DFT results

Calculations on the reaction N-H* + MoO2(acac)2 → N-MoO2(acac)* + Hacac (MoO2(acac)2 = bis(acetylacetonato)dioxomolybdenum) on amorphous Si3N4 with 4.3 NH2 and 4.3 NH per nm² (2.33 nm² cell, gas at 10 Pa) with transition-state theory on ωB97M-V//r2SCAN+rVV10 (remark: r2SCAN+rVV10 missed its lab check on sticking probabilities; a lower path may exist; its edge-sharing tetrahedra may be unusually reactive; one patch of a glass that a learned potential made; the slab has a lower form) yield a log10 of the reverse rate constant in s⁻¹ (250 °C) of 9.5. With transition-state theory on r2SCAN+rVV10, we obtain for the reaction C6H15O3Si* + H2 → Si(nPr)(OMe)3 + H* at a full inhibitor layer of trimethoxy(propyl)silane (bound by Si(nPr)(OMe)3 → SiC6H15O3* + ½ H2; 1.9 per nm²) on clean Ru(0001) (supercell area 1.57 nm², p_gas = 10 Pa) (remark: this method missed its lab check on layers' densities and losses; a barrierless path may exist; a higher saddle may lie on the way; the reference surface relaxed to a lower form) a log10 of the reverse rate constant in s⁻¹ (250 °C) of 10.1 and a log10 of the reaction probability per collision (250 °C) of -0.9. With transition-state theory on r2SCAN+rVV10, we obtain for the reaction [C5H7O2]* + Hf(NMe2)4 → NMe2* + [C5H7O2]Hf(NMe2)3* (Hf(NMe2)4 = tetrakis(dimethylamido)hafnium) at a full inhibitor layer of acetylacetone (enol) (bound by Hacac → C5H7O2* + ½ H2; 2.7 per nm²) on bare Cu(111) (1.48 nm² cell, gas at 10 Pa) (remark: not checked against measurements; a product has no bond to the surface, and might desorb; an unconfirmed saddle; with estimated vibrations) a log10 of the reverse rate constant in s⁻¹ (250 °C) of 1.1. Calculations on the reaction Ru(EtCp)2 → C14H17Ru* + H* (by C-H scission; Ru(EtCp)2 = bis(ethylcyclopentadienyl)ruthenium) at a full inhibitor layer of bis(dimethylamino)dimethylsilane (bound by SiMe2(NMe2)2 → SiC6H17N2* + ½ H2; 2.0 per nm²), less one molecule per cell, on clean Mo(110) (supercell area 1.54 nm², p_gas = 10 Pa) with transition-state theory on r2SCAN+rVV10 (remark: not checked against measurements; an unconfirmed saddle; the inhibitors move aside, over an unknown barrier; with estimated vibrations) yield a log10 of the reverse rate constant in s⁻¹ (250 °C) of 11.6 and a log10 of the reaction probability per collision (250 °C) of 0.0. Calculations on the reaction O-H* + Si(nPr)Cl3 → O-Si(nPr)Cl2* + HCl (Si(nPr)Cl3 = trichloro(propyl)silane) on amorphous Al₂O₃ film surface with an areal OH density of 7.2/nm² (supercell area 1.11 nm², p_gas = 10 Pa) with transition-state theory on rev-vdW-DF2//r2SCAN+rVV10 (remark: this method missed its lab check on sticking probabilities; one patch of a glass that a learned potential made; other bonds change too; the slab has a lower form) yield a log10 of the reverse rate constant in s⁻¹ (250 °C) of 4.2 and a log10 of the reaction probability per collision (250 °C) of -1.6. With transition-state theory on r2SCAN+rVV10, we obtain for the reaction Mo(MeCp)(CO)2(NO) → O* + C8H7MoNO2* (Mo(MeCp)(CO)2(NO) = dicarbonyl(methylcyclopentadienyl)(nitrosyl)molybdenum) at a full inhibitor layer of acetylacetone (enol) (bound by Hacac → C5H7O2* + ½ H2; 3.4 per nm²) on clean TiN(100) (supercell area 1.78 nm², p_gas = 10 Pa) (remark: not checked against measurements; a product has no bond to the surface, and might desorb; its electronic state is in doubt; with estimated vibrations) a log10 of the reverse rate constant in s⁻¹ (250 °C) of -10.7. With transition-state theory on optB88-vdW//r2SCAN+rVV10, we obtain for the reaction O-H* + SiH(NMe2)3 → O-SiH(NMe2)2* + HNMe2 (SiH(NMe2)3 = tris(dimethylamino)silane) at a full inhibitor layer of (dimethylamino)trimethylsilane (bound by SiMe3(NMe2) + H* → SiC3H9* + C2H7N; 2.8 per nm²) on amorphous SiO₂ film surface with an areal OH density of 4.1/nm² (supercell area 1.45 nm², p_gas = 10 Pa) (remark: not checked against measurements; a higher saddle may lie on the way; an unconfirmed saddle; one patch of a glass that a learned potential made; the by-product is still bonded; the slab has a lower form; with estimated vibrations) a log10 of the reverse rate constant in s⁻¹ (250 °C) of 8.2. Calculations on the reaction MoCl5 → MoCl4* + Cl* at a full inhibitor layer of 2,2,6,6-tetramethyl-3,5-heptanedione (enol) (bound by Hthd → C11H19O2* + ½ H2; 1.3 per nm²), less one molecule per cell, on clean W(110) (supercell area 1.48 nm², p_gas = 10 Pa) with transition-state theory on optB88-vdW//r2SCAN+rVV10 (remark: not checked against measurements; an unconfirmed saddle; other bonds change too; with estimated vibrations) yield a log10 of the reverse rate constant in s⁻¹ (400 °C) of 7.2. Calculations on the reaction MoCl5 → MoCl4* + Cl* on amorphous HfO2 with 6.7 OH per nm² (1.19 nm² cell, gas at 10 Pa) with transition-state theory on optB88-vdW//r2SCAN+rVV10 (remark: r2SCAN+rVV10 missed its lab check on sticking probabilities; one patch of a glass that a learned potential made; other bonds change too) yield a log10 of the reverse rate constant in s⁻¹ (250 °C) of 2.7 and a log10 of the reaction probability per collision (250 °C) of 0.0. With transition-state theory on HSE06-D3(BJ)//r2SCAN+rVV10, we obtain for the reaction N-H* + MoCp2H2 → N-MoH2(C5H5)* + CpH (MoCp2H2 = bis(cyclopentadienyl)dihydridomolybdenum) on AlN(0001) with 3/4 ML NH₂ and 1/4 ML NH₃ on the top-layer Al atoms (supercell area 1.00 nm², p_gas = 10 Pa) (remark: r2SCAN+rVV10 missed its lab check on sticking probabilities; other bonds change too; the polar slab has an unscreened field) a log10 of the reverse rate constant in s⁻¹ (250 °C) of 5.1. Calculations on the reaction MoF6 → MoF4* + F* + F* (in which further bonds part too) on clean TiC(100) (supercell area 1.21 nm², p_gas = 10 Pa) with transition-state theory on rev-vdW-DF2//r2SCAN+rVV10 (remark: this method missed its lab check on sticking probabilities; a lower path may exist; other bonds change too; the saddle covers only part of the step; the saddle may be that of another motion) yield a log10 of the reverse rate constant in s⁻¹ (250 °C) of 6.8 and a log10 of the reaction probability per collision (250 °C) of 0.0.